We ran PBEsol on AlAs [F4̄3m] (triaxial tension, σ_1 = σ_2 = σ_3) and found that its σ_hyd (tensile, mean linear strain 0.8%) is 1.65 GPa, its σ_hyd (tensile, mean linear strain 2%) is 3.78 GPa, its σ_hyd (tensile, mean linear strain 4%) is 6.58 GPa, its σ_hyd (tensile, mean linear strain 6%) is 8.62 GPa, its σ_hyd (tensile, mean linear strain 8%) is 10.0 GPa and its σ_hyd (tensile, mean linear strain 10%) is 11.0 GPa.